{"compound": "zircon-type HfSiO₄", "system": "point defect As_O", "method": "r2SCAN", "local moment on the As atom (charge +2, in its PAW sphere) [μB]": 0.35, "local moment on the As atom (charge 0, in its PAW sphere) [μB]": 0.40}